Simulation summary

Task: estimate the HSE06 hybrid DFT result for monoclinic Na₂HgSnSe₂S₂ (space group C2) (remark: doubtful: it includes the strain energy of another functional's geometry).
Answer: energy of mixing from Na2HgSnSe4 and Na2HgSnS4 in the I-4 structure 3.062 meV/atom